We ran CCSD(T)//ωB97X-D3(BJ) on the gas-phase dissociative electron attachment e⁻ + SeOF3 → SeF3⁻ + O (remark: not checked against measurements) and found that its 0 K thermochemical threshold energy is -0.52 eV. When dissolved Na in W in Im-3m is calculated with DFT (r2SCAN) (remark: this method missed its lab check on differences between solutes), the equilibrium vacancy-mechanism diffusion activation energy Q, measured from its lowest-energy site is 5.15 eV. When the reaction C11H19O2* + H2O → Hthd + OH* at a full inhibitor layer of 2,2,6,6-tetramethyl-3,5-heptanedione (enol) (bound by Hthd + OH* → C11H19O2* + H2O; 1.4 per nm²) on amorphous SiO2 surface with an OH density of 4.1 nm⁻² (1.45 nm² cell, gas at 10 Pa) is calculated with transition-state theory on HSE06-D3(BJ)//r2SCAN+rVV10 (remark: r2SCAN+rVV10 missed its lab check on layers' densities and losses; one patch of a glass that a learned potential made; the reference surface relaxed to a lower form; the slab has a lower form), the Arrhenius activation energy of the reaction from the adsorbed state at 250 °C is 1.14 eV, the log10 of the rate constant from the adsorbed state in s⁻¹ at 250 °C is 0.2, the log10 of the back-reaction rate constant in s⁻¹ at 250 °C is 1.6, the Arrhenius activation energy for product desorption into the gas phase at 250 °C is 0.59 eV, the lg(k_des/s⁻¹) for gaseous product desorption, T = 250 °C is 12.5 and the log10 of the reactive sticking coefficient at 250 °C is -12.7. When tris(dimethylamino)silane adsorbed on a full inhibitor layer of aniline (bound by aniline → C6H6N* + ½ H2; 1.9 per nm²), less one molecule per cell, on clean Ru(0001) (1.57 nm² cell) is calculated with transition-state theory on rev-vdW-DF2//r2SCAN+rVV10 (remark: not checked against measurements; with estimated vibrations), the activation energy for molecular desorption from the Arrhenius equation at 250 °C is 1.05 eV, the log10(k_des/s⁻¹) for molecular desorption at 150 °C is 8.5, the log10(k_des/s⁻¹) for molecular desorption at 250 °C is 10.9 and the log10(k_des/s⁻¹) for molecular desorption at 350 °C is 12.5. When F_i in a-In-Ga-Zn-O (In:Ga:Zn = 1:2:1) (mean over sites, Fermi level at the conduction band minimum, against ½F2) is calculated with HSE06 (relaxed in HSE06) (remark: a learned potential made the glass; not checked against measurements), the formation energy at charge -1 is -3.25 eV. When Si–N bond scission by N(CH3)4⁺/OH⁻ in water for the SiF3-N(SiH3)2 cluster model of silicon nitride (3 further explicit waters, etchant at 1 mol/L, its parts already together, associative path) is calculated with r2SCAN-D4/SMD//B3LYP-D4 (remark: this method missed its lab check; the change with temperature is unreliable; ωB97M-V's Si-N barriers are far below those from measured etch rates), the log10 of the Eyring rate constant per bond (s⁻¹) at 80 °C and 1 M preassociated etchant is 2.3. We ran HSE06 ΔSCF on r2SCAN+rVV10 geometries on a surface Zn atom (bonded to 4 O, and to O of the adsorbate; 2.5 Å below the adsorbate-free surface's top heavy atom) beside reacted CO2 (turned into CHO3 (with OH from the slab, on In and Zn)) on amorphous InGaZnO4 with 6.9 OH per nm² (coverage 0.86 per nm²) (remark: its lab check passed, but had no case like this; one small patch, and a learned potential made the glass; the surface is metastable, as it has a lower form; other products may be lower) and found that its binding energy offset of the zinc 2p3/2 photoemission peak from the substrate's own peak is 0.17 eV. When a substitutional boron impurity (B_{Nb}) in Nb in Im-3m is calculated with DFT (PBEsol) (remark: not checked against measurements), the formation energy relative to the most stable B site is 1.19 eV. When a Cl atom (in Cl3MoO; bonded to Mo, and to Cu of the surface; one of 2 alike) of the adsorbed product of the step MoOCl4 → MoOCl3* + Cl* on bare Cu(111) (coverage 1.14 per nm²) is calculated with PBEsol ΔSCF on r2SCAN+rVV10 geometries (remark: not checked against measurements; may be in another magnetic state; the product may have lower forms), the Cl 2p3/2 binding energy shift relative to Cl bonded to Mo in gas-phase MoOCl4 (work function of the adsorbate-free surface added) is -2.53 eV. We ran DFT (r2SCAN) on a Ga atom (bonded to 4 O at 1.81 to 1.88 Å) in amorphous indium gallium zinc oxide with an atomic ratio of In:Ga:Zn = 1:1:2 (defect-free, quenched sample 3) (remark: such values missed their lab check; a learned potential made the glass) and found that its NQCC C_Q for Ga-71 is 16.4 MHz and its EFG tensor asymmetry is 0.76. We ran RPBE on an isolated Co adatom on Co(0001) with 0.25 ML of Ru substituted into the surface layer (remark: the added element's arrangement is assumed) and found that its adatom–Co bond length (shortest) at the lowest-barrier diffusion transition state is 2.22 Å, its elevation above the unadsorbed surface's outermost atom at the activated state of the easiest hop is 1.78 Å, its atoms-in-molecules (AIM) charge at the saddle point of the minimum-barrier hop is 0.15 e and its Hirshfeld spin moment (absolute value) of the diffusing adatom at the top of the lowest hopping barrier is 2.20 Bohr magnetons. When the etch step (*Si)2(*SiH)GeH + H2O2(g) → (*Si)(*SiH)GeH(OH) + *Si(OH) (H2O2 breaking the Ge-Si back bond; Ge in place of the reacting Si atom) on Si(100)-(2×1) surface with every surface dimer terminated by one H per atom (1.18 nm² cell) is calculated with rev-vdW-DF2//r2SCAN+rVV10 (remark: not checked against measurements), the E_ads before reaction (negative = bound) is -0.27 eV and the ΔE from the separated reactants to the product is -3.28 eV. When an O atom (neighbours In at 2.14 Å (which has 4 O), In at 2.16 Å (5 O), In at 2.24 Å (5 O), In at 2.43 Å (6 O); 3.0 Å from the defect) at an O vacancy (charge +1; the missing O was bonded to 3 In; nearest metals In at 1.8 Å, In at 2.3 Å, In at 3.4 Å, In at 3.6 Å and In at 3.7 Å) in amorphous In-Zn oxide (In:Zn = 2:1) is calculated with LAK on r2SCAN geometries (remark: a learned potential made the glass; it may ionize in a larger cell; this form is never the stable one in HSE06), the integrated s spin density within the atom's PAW sphere is 0.007 electrons and the l = 1 projected spin population in the atom's PAW augmentation sphere is 0.064 electrons. When aluminum-doped Hf0.5Zr0.5O2, monoclinic P21/c polymorph, 6.25% cation-site substitution, 1.56% of O sites vacant as compensation (clamped to the polar phase's (001) plane at +3% biaxial strain, in its own lowest orientation, one quasi-random Hf15Zr15Al2O63 cell) is calculated with r2SCAN+rVV10, the effective CN of O is 3.3 and the mean O bond length is 2.116 Å. When a supported Cu_6 cluster on bare TaC(100) (unreacted with the surface) is calculated with r2SCAN+rVV10 (remark: this method missed its lab check), the energy of the heaped or upright form less the flat-lying form is -0.28 eV. When the ligand transfer F* + AlCl(CH3)2 → Cl* + AlF(CH3)2, which hands Cl to a top Al atom (originally bonded to 5 F) on AlF3 (amorphous) (1.39 nm² cell) is calculated with transition-state theory on r2SCAN+rVV10 (remark: this method missed its lab check on barriers; a higher saddle may lie on the way; a lower path may exist; one site of one small amorphous model; the barrier may be largely the molecule's release from another site; the products lie above the transition state), the log10 of the first-order rate constant in s⁻¹ for reaction of the adsorbed reactant at 150 °C is 1.1, the log10 of the first-order rate constant in s⁻¹ for reaction of the adsorbed reactant at 250 °C is 3.4 and the log10 of the first-order rate constant in s⁻¹ for reaction of the adsorbed reactant at 350 °C is 4.9. We ran r2SCAN-D4//ωB97X-D3(BJ) on the reaction CHCl(g) + e⁻ → CCl(g) + H⁻(g) (remark: not checked against measurements; a ground state's spin is unsure) and found that its 0 K thermochemical threshold energy is 2.67 eV. We ran RPBE on rescaled r2SCAN geometries on a free-standing 0.87 nm diameter [0001] nanowire of TaN in P-6m2 (16 atoms per repeat, as Ta8N8, 300 K, current along the wire) (remark: not checked against measurements) and found that its ballistic conductance at E − E_F = -0.2 eV is 5.94 G₀, its ballistic conductance at E − E_F = -0.1 eV is 5.40 G₀, its ballistic conductance at E − E_F = +0.1 eV is 5.87 G₀ and its ballistic conductance at E − E_F = +0.2 eV is 7.28 G₀. We ran PBE0-D3(BJ) on gaseous Si(CH2Ph)(NMe2)3 and found that its Si-C bond distance, center to ligand is 1.892 Å, its Si-N bond distance, center to ligand is 1.719 Å, its IAO charge on the central Si is 1.42 e and its net atomic charge of the central silicon atom by Bader partitioning is 3.08 e. We ran LC-ωPBE-D3(BJ)/SMD//B3LYP-D4 on H3PO4-promoted Si–N bond cleavage by H2O in aqueous solution at a SiF-NH corner of the silicon nitride model cage Si4(NH)6 (H on the other corners) (3 further explicit waters, etchant at 1 mol/L, associative path) (remark: this method missed its lab check) and found that its product-complex free energy at 25 °C, referenced to the free reactants is -125.1 kJ mol⁻¹. When the CH3/MoSi2(110) adlayer (tetragonal, Mo/Si-terminated substrate) (1.25 nm² cell) is calculated with rev-vdW-DF2 (remark: not checked against measurements), the coverage-averaged adsorption energy at 0.8/nm², per adsorbate, negative when stable is -2.06 eV, the coverage-averaged adsorption energy at 5.6/nm², per adsorbate, negative when stable is -2.05 eV and the coverage-averaged adsorption energy at 7.2/nm², per adsorbate, negative when stable is -1.99 eV. When a shorted capacitor of wurtzite AlN (0001) between VN(001) electrodes (8 cation planes thick, rock-salt VN strained to fit the film, abrupt single-domain model) is calculated with PBEsol with a finer k-mesh on r2SCAN+rVV10 geometries (remark: the same calculation in HSE06 missed its lab check; the electrode is strained by up to 7.3%; an electrode reconstructed; sensitive to spin), the E_C − E_F at the interface that the polarisation points away from is 1.66 eV, the Schottky barrier for electrons Φ_Bn (P toward the contact) is 1.78 eV, the hole Schottky barrier height with polarization pointing away from the interface is 2.57 eV and the depth of the valence-band maximum below the electrode Fermi level (P toward the interface) is 2.45 eV. When the reaction Ir(C2H4)2(acac)(g) + AlH3(N(CH3)3)(g) → Ir(s) + AlH2(acac)(g) + N(CH3)3(g) + 2 C2H4(g) + 1/2 H2(g) (acac: acetylacetonate) is calculated with rev-vdW-DF2 (remark: this method missed its lab check, putting depositions too far uphill), the electronic energy of reaction is -1.55 eV, the ΔG at 200 °C with each gas at 1 bar is -3.54 eV, the ΔG at 300 °C with each gas at 1 bar is -3.92 eV and the ΔG at 400 °C with each gas at 1 bar is -4.29 eV. When one Ir atom on free-standing pristine monolayer GaSe (at its deepest site) is calculated with r2SCAN+rVV10, the out-of-plane distance from the centre plane of the sheet is 0.00 Å, the atoms-in-molecules (AIM) charge on Ir is -0.86 e, the Hirshfeld-partitioned spin magnetization on Ir is 0.32 Bohr magnetons, the total magnetic moment is 1 Bohr magnetons, the minimum Ir–Ga distance is 2.52 Å and the minimum Ir–Se distance is 2.63 Å. When loss of one H atom from adsorbed CH3NCH to the surface, forming CH2NCH* and H*, on Si-terminated NiSi2(111) is calculated with RPBE//rev-vdW-DF2, the activation energy from the adsorbed reactant is 1.19 eV. We ran transition-state theory on r2SCAN+rVV10 on the reaction Si2H6(g) → Si2H5* + H* (dissociative adsorption) at the two atoms of one dimer (bare Si and bare Si) on clean Si(001)-(2×1) with a single substitutional Sb in the top layer, at the nearest equivalent site not directly bonded to the reaction site (2.36 nm² cell) (remark: this method missed its lab check on barriers) and found that its log10 of the rate in s⁻¹ per unoccupied site for gas-phase reactant at 1 Torr crossing the barrier at 400 °C is 3.9, its log10 of the rate in s⁻¹ per unoccupied site for gas-phase reactant at 1 Torr crossing the barrier at 600 °C is 3.3, its log10 of the rate in s⁻¹ per unoccupied site for gas-phase reactant at 1 Torr crossing the barrier at 800 °C is 3.0, its log10 of the rate in s⁻¹ per unoccupied site for gas-phase reactant at 1 Torr crossing the barrier at 1000 °C is 2.8, its log₁₀ of the first-order rate constant for reaction from the adsorbed state, in s⁻¹, at 400 °C is 10.5 and its log₁₀ of the first-order rate constant for reaction from the adsorbed state, in s⁻¹, at 600 °C is 10.7. When tungsten at an interstitial site (W_{i}) in wurtzite GaN in P63mc (charge +3, spin 1/2, about Cs symmetry, nucleus: Ga with 4 N at 1.88 to 2.10 Å and 1 Ga at 2.49 Å, 3.75 Å from the atom with the most spin, mean of 2 alike) is calculated with r2SCAN on HSE06 geometries, the nuclear quadrupole coupling constant (NQCC) of gallium-69 is -45.8 MHz and the Voronoi spin population of the atom is 0.004 electrons. When Sb on Zr's site in ZrO2 in Pca21 is calculated with r2SCAN with HSE06 band edges (remark: the host's gap may be too narrow; this method missed its lab check), the ε(+1/-1) − E_v is 3.21 eV and the E_c − ε(+1/-1) is 2.29 eV. We ran DFT (PBEsol) on wurtzite-structure Al0.67Sc0.33N with 8.33% of its cation sites occupied by Y ((0001) film at +2% biaxial strain, one quasi-random Al28Sc16Y4N48 cell, single domain) (remark: not checked against measurements) and found that its e33 is 3.66 C/m2, its e31 is -0.81 C/m2, its e15 is -0.15 C/m2 and its thin-film piezoelectric stress constant e31,f (clamped) is -4.46 C/m2. When Cr on Ga's site in β-Ga2O3 in C2/m (octahedral Ga site, neutral, 3 unpaired electrons) is calculated with hybrid DFT (HSE06), the Cr-O bond length (3 nearest O atoms) is 1.96 Å, the stretching force constant between chromium and each of its 3 nearest oxygen atoms is 6.6 eV/Å², the 4th shortest Cr–O interatomic distance is 2.00 Å, the bond-stretching force constant k between Cr and its 4th closest O atom is 5.1 eV/Å², the 5th to 6th shortest Cr–O interatomic distance is 2.04 Å and the Cr–O stretching force constant for the 5th to 6th nearest O atoms is 3.4 eV/Å². When SrTl in Pm-3m (r2SCAN structure) is calculated with r2SCAN + SOC, the Fermi velocity averaged over the Fermi surface is 8.19 ×10⁵ m/s. When the gas-phase reaction Si(OCH3)3(CH2CH2CH3) + Si(O)(OSiH3)3 → Si(OCH3)3(CH2CH2CH2) + Si(OH)(OSiH3)3 (second reactant: a molecular model of a non-bridging oxygen, which is an Si-O radical; surface modeled: silica) is calculated with transition-state theory with Eckart tunneling on ωB97M-V//ωB97X-D3(BJ) (remark: not checked against measurements; overstated, as the saddle lies below the reactants), the base-10 logarithm of the high-pressure-limit probability of reaction per collision at 100 °C is -4.5, the base-10 logarithm of the high-pressure-limit probability of reaction per collision at 200 °C is -5.3, the base-10 logarithm of the high-pressure-limit probability of reaction per collision at 300 °C is -5.8 and the base-10 logarithm of the high-pressure-limit probability of reaction per collision at 400 °C is -6.1.